Simulation summary

| Crystal | Symmetry | System | Functional | Quadrupole coupling constant CQ(²⁷Al) [MHz] | N↑ − N↓ in the atom's Voronoi cell [electrons] |
|---|---|---|---|---|---|
| 2H-aluminium nitride | - | Hf_Al–Ga_Al pair, charge 0, spin 1/2, about C1 symmetry, nucleus: Al with 4 N at 1.90 to 1.92 Å, 2.98 Å from the atom with the most spin | DD-PBE0 on HSE06 geometries | -1.81 | 0.124 |
| alpha-Al2O3 | R-3c | Ga on Al's site next to Mg on Al's site, charge 0, spin 1/2, about C1 symmetry, nucleus: Al with 6 O at 1.83 to 2.00 Å, 1.95 Å from the atom with the most spin | DD-PBE0 on HSE06 geometries | 3.68 | -0.006 |
| anatase titanium(IV) oxide | I41/amd | N_O–Al_Ti pair, charge +1, spin 1/2, about Cs symmetry, nucleus: Al with 4 O at 1.77 to 1.89 Å and 1 N at 1.88 Å, part of the defect, 1.88 Å from the atom with the most spin | r²SCAN on HSE06 geometries | -7.73 | -0.003 |